Calculated properties

Crystal  Space group  Theory  Energy above the ground-state hull [meV/atom]  Density [g cm⁻³]  Formation energy with SOC [eV per atom]
MgFeSnO₄  No. 74  r2SCAN+U  20  5.26  -2.108